Ti2NiPdCu2Ga2 [P-4m2] | DFT (r2SCAN) | cell volume per atom: 13.5 Å³ per atom